## Ga1 Ni1 Ru2 Sc4 (R3̄m, #166), Ti_Sc center (next to 3 Ga, 1 Ni, 4 Ru and 6 Sc), 1 out of 16
hybrid DFT (HSE06) results
near-Fermi-level density of states (DOS, window half-width ≈ 0.4 eV): 0.360 states/eV per atom

## Cu1 Hf1 In1 Ni1 (P3̄m1, #164), Sc_Hf center, 1 out of 8
DFT (r2SCAN) results
cell parameter a: 4.317 Å
lattice parameter c: 7.974 Å
mean dopant-site bond length (CN = 14): 2.962 Å
relative change in mean atomic volume: 0.233 %

## Cd1 Pb4 S5 (100) (I4/m, #87), film 9.2 angstroms in thickness
DFT (r2SCAN) results
ionization potential: 4.65 eV

## Au1 Cu1 Zr1 (100) (I4mm, #107), film 8.5 angstroms in thickness
mBEEF results
near-Fermi-level density of states (DOS, window half-width ≈ 0.2 eV): 0.611 states/eV per atom

## Ni1 Rh1 Sb2 Ti2 (112̄0) (R3m, #160), film 4.2 angstroms in thickness
DFT (LDA) results
theoretical VBM–CBM gap: 0.00 eV

## Ba1 Ge2 In4 (001) (P4₂/mnm, #136), film 6.7 angstroms in thickness
hybrid DFT (HSE06) results
remark: doubtful: it includes the strain energy of another functional's geometry
surface energy γ: 0.42 J m-2

## C1 Si7 Sn8 (P1, #1)
DFT (r2SCAN) results
cell parameter a: 4.125 Å
lattice parameter b: 9.355 Å
lattice parameter c: 11.03 Å

## Zn5CdS2SeTe3 (Cm)
revPBE0 results
theoretical VBM–CBM gap: 2.54 eV

## O1 Zr3 (P6₃22, #182), F_O center, 1 out of 6
DFT (r2SCAN) results
near-Fermi-level density of states (DOS, window half-width ≈ 0.4 eV): 0.619 states/eV per atom

## Pt4SSe7 (P3m1), neutral Se vacancy (site 4 of 7), 36-atom cell, from the pure elements
MACE-MPA-0 (machine-learned potential) results
remark: doubtful: it includes the strain energy of another functional's geometry
E_form: 1.40 eV

## Mo2 S3 Se3 Ta1 (Cm, #8)
MACE-MPA-0 (machine-learned potential) results
remark: doubtful: it includes the strain energy of another functional's geometry
ΔH_f: -0.81 eV atom⁻¹

## Hf1 Mo1 Zn1 Zr1 (110) (F4̄3m, #216), film 4.7 angstroms in thickness
HSEsol+SOC results
near-Fermi-level density of states (DOS, window half-width ≈ 0.2 eV): 0.859 states/eV per atom

## VMoSb4 (Cm)
optB86b-vdW results
near-Fermi-level density of states (DOS, window half-width ≈ 0.4 eV): 0.543 states/eV per atom

## Cr1 Ga4 (Im3̄m, #229), v_Ga⁰ center, periodic cell with 25 atoms
HSE12s results
near-Fermi-level density of states (DOS, window half-width ≈ 0.4 eV): 0.182 states/eV per atom

## Cd3 Cl3 P1 (Pm, #6), As_P center, 1 out of 4
DFT (r2SCAN) results
cell parameter a: 6.974 Å
lattice parameter b: 4.407 Å
lattice parameter c: 7.001 Å
mean dopant-site bond length (CN = 4): 2.540 Å
relative change in mean atomic volume: 0.852 %

## C1 N1 Sc4 Se2 (P2/m, #10), N_C⁰ center, periodic cell with 32 atoms
DFT-PBEsol results
near-Fermi-level density of states (DOS, window half-width ≈ 0.4 eV): 0.306 states/eV per atom